Computed values

## SnSiC4P8 (P-43m)
r2SCAN results
ΔH_f: 1.4 eV atom⁻¹

## Sn2ZrS3Se3 (Cm, #8)
r²SCAN+D3(BJ) results
ΔH_f: -0.9 eV atom⁻¹

## H3Se2 (P1, #1)
RPA@r²SCAN results
remark: doubtful: it includes the strain energy of another functional's geometry
ΔH_f: 0.0 eV atom⁻¹

## GaCu2Mn (P4/mmm, #123)
PBEsol results
remark: not the ground state; doubtful: it relaxed to a cell whose proportions differ from the given one's by over 8%
ΔH_f: 0.0 eV atom⁻¹